(CH$_{3}$NH$_{3}$)$_{2}$HgCl$_{4}$ (Cmce) by HSE06+D3 -> net magnetic moment μ 0.00 μ_B/atom